Calculated properties

With r2SCAN+rVV10, we obtain for Br₂FLa in R3m, #160 a calculated minimum direct band gap of 4.15 eV.

Calculations on In₄Ni₂Sc₅ in Pbam, #55 with DFT (r2SCAN) yield a Sc 3d electron count per atom (filled states) of 1.9, a band center ε_3d − EF of occupied Sc states of -1.78 eV, a Ni 3d electron count per atom (filled states) of 8.9, a band center ε_3d − EF of occupied Ni states of -2.11 eV, an In 5s electron count per atom (filled states) of 1.2 and a band center ε_5s − EF of occupied In states of -6.04 eV.

With r2SCAN shifted to the HSE06 gap+SOC, we obtain for CaAgBiS3 in P21/m a n(589 nm) for E ⊥ bc of 3.37, an index of refraction along b at a wavelength of 589 nm of 3.53 and a refractive index at 589 nm for light polarized along c of 3.76.

With r2SCAN+rVV10, we obtain for C₇H₈N₂O₈ in P1̄, #2 a formation energy per atom of -0.7 eV/atom.

With DFT (r2SCAN), we obtain for AgPdGaF6 in P42nm a largest magnetic moment from the spin density integrated over an atomic sphere of 1.43 Bohr magnetons and a min E(other magnetic orders) − min E(altermagnetic orders) of -3.3 meV per magnetic atom.

With r2SCAN+rVV10, we obtain for NH₄Gd(C₂O₄)₂·H₂O in P2/c, #13 a hole eff. mass (c direction) of 2.1 m₀ and a hole effective mass perpendicular to the bc plane of 6.9 m₀.

With DFT (r2SCAN), we obtain for As₂BaCu₂Sr in P3̄m1, #164 a B/G of 1.46, a longitudinal sound velocity of 4.45 km s⁻¹, a sound velocity vT (shear mode) of 2.66 km s⁻¹, an average elastic wave velocity vm of 2.95 km s⁻¹, a Debye characteristic temperature of 306 K and an amorphous limit of the lattice thermal conductivity of 0.66 W m⁻¹ K⁻¹.

With r2SCAN+rVV10, we obtain for C₂H₁₀BGa in P2₁2₁2₁, #19 a m*_DOS (electrons) of 7.1 m₀, a CB effective density of states at 300 K of 4.7e+20 cm⁻³, an energy separation to the next conduction band of 0.00 eV, a mh* of 20 m₀, a valence-band density-of-states effective mass of 17 m₀ and a 300 K effective density of valence-band states NV of 1.8e+21 cm⁻³.